Formula & Case & Theory & Remark & Relative energy (wurtzite film = 0) [meV per formula unit] \\
\hline
layered hexagonal (held flat) GaN with Ca on 16.7% of the cation sites and Hf on 16.7% of the cation sites & clamped to the wurtzite phase's (0001) plane at +2% biaxial strain, one quasi-random Ga32Ca8Hf8N48 cell & LDA & not checked against measurements & 235.7 \\
AlN, layered hexagonal, buckling suppressed by constraint, cation-site dopants Ca (16.7%) and Si (16.7%) & clamped to the wurtzite phase's (0001) plane at -1% biaxial strain, one quasi-random Al32Ca8Si8N48 cell & LDA & not checked against measurements & 509.9 \\